DFT results

crystal	space group	case	experiment	functional	remark	result
TbGeSe₃	P2₁/c	-	-	r²SCAN+D4	-	formation enthalpy -1.18 eV atom⁻¹
Nb6Co3NiSi2	R-3m	-	-	DFT-r2SCAN	-	formation enthalpy -0.35 eV atom⁻¹
Nb₃V₂Ge₃C	P6₃/mcm	(112̄2) facet	-	r²SCAN+rVV10	-	surface energy per unit area 2.28 J m-2
LiGdHg₁₆Be₂Se₂₀	P4̄	-	-	r²SCAN+rVV10	the magnetic order is undecided	net spin moment 0.17 μB/atom
delafossite silver aluminium oxide	R3̄m	-	-	DFT-r2SCAN	-	shear modulus G 64 GPa; elastic modulus (E) 171 GPa
Si₇N₈	Imm2	-	-	DFT-HSE06	-	computed Eg 2.94 eV
alpha-sodium vanadium trioxide	-	-	formation enthalpy = -1191.6 kJ/mol (monoclinic, 298 K)	r²SCAN+U	-	formation enthalpy -2.39 eV atom⁻¹
ordered Mg₀.₈Zn₀.₂O	Cmc2₁	-	-	DFT-HSE06	-	computed min. direct gap 4.42 eV; D_calc 3.41 g/cc; ΔE vs. competing phases 72 meV atom⁻¹
Co₃Ge	P6̄m2	-	-	DFT-PBEsol	-	formation enthalpy 0.09 eV atom⁻¹
CaMgS₂	Pmmn	-	-	DFT-r2SCAN	-	shear modulus G 46 GPa; elastic modulus (E) 112 GPa
VCu₄	I4/m	ISPIN = 1	-	DFT-r2SCAN	-	formation enthalpy 0.14 eV atom⁻¹
ordered Ga₀.₂Al₀.₈N	P2₁	(1 0 0) facet	-	r²SCAN+rVV10	-	surface energy per unit area 2.58 J m-2
TiPtGa	P6₃/mmc	(0001) facet	-	RPBE	-	energy of oxygen adsorption with the revised Perdew–Burke–Ernzerhof (RPBE) functional -1.09 eV
2H-niobium(IV) telluride	-	(0001) facet	-	r²SCAN+rVV10	-	surface energy per unit area 0.19 J m-2
Cu₂MgSiTe₄	Pc	H interstitial defect	-	r²SCAN+rVV10, against HSE06's band edges	-	depth ΔE of the deepest defect level from the closer of Ec and Ev 0.34 eV; donor ionisation energy (EC − ED) 1.04 eV; acceptor transition level relative to the valence band maximum 0.34 eV; formation energy of H_i⁺ at the VBM 1.43 eV
CaNi₅	F4̄3m	-	-	DFT-r2SCAN	-	computed Eg 0.00 eV
Nb₅Se₄	I4/m	-	-	DFT-r2SCAN	-	shear modulus G 55 GPa; elastic modulus (E) 143 GPa
InSe (indium(II) selenide)	Pnnm	-	-	the study of doping limits (r²SCAN+rVV10, against HSE06's band edges)	-	p-type doping limit above the VBM -0.16 eV; EC − EF at the n-type doping limit -0.48 eV
Ge11RuSi12O48	C2	(111) surface	-	DFT-r2SCAN	-	surface energy per unit area 0.99 J m-2
MgInAsTe	R3m	-	-	DFT-HSE06	-	computed Eg 0.89 eV
Ru₃Nb₅O₁₆	P4̄2₁m	(1 0 0) facet	-	DFT-r2SCAN	-	vacuum work function 5.62 eV
calciborite (calcium metaborate)	Pccn	-	-	DFT-HSE06	-	computed min. direct gap 7.93 eV
Ba₁₀LaMoSn₄P₁₂	P1	-	-	DFT-HSE06	-	computed min. direct gap 0.54 eV
MgSn2Te4	R-3m	-	-	r²SCAN+rVV10	-	formation enthalpy -0.43 eV atom⁻¹
Fe₂Cr₃O₁₂	P2₁/c	-	-	r²SCAN+U+rVV10	-	formation enthalpy -1.59 eV atom⁻¹
CaBi₂Mn₃O₁₁	Pn3̄	-	-	SCAN	the magnetic order is undecided	maximum local magnetic moment 2.29 μ_B; Js 0.44 T; spin polarization ratio at the Fermi energy (absolute value) 100 %
KBa₂PCl₂	P6₃/mmc	(0001) facet	-	DFT-r2SCAN	-	depth of the valence band maximum below the vacuum level in semilocal DFT 1.10 eV; semilocal EA -0.56 eV
Sc₈C₃O₅	P4₁32	-	-	DFT-r2SCAN	-	shear modulus G 133 GPa; elastic modulus (E) 319 GPa
Be₂BPN₄	I4̄	-	-	r²SCANh	-	mean atomic volume 7.2 A^3/atom
Mg₃Ga₂Te₄O₁₈	P321	-	-	r²SCANh	-	formation enthalpy -1.70 eV atom⁻¹
Mn₂Os₃Si	Cmcm	-	-	DFT-r2SCAN	-	net spin moment 1.00 μB/atom
RbSbOF4	P4/m	-	-	r²SCAN+rVV10	-	mean atomic volume 16.8 A^3/atom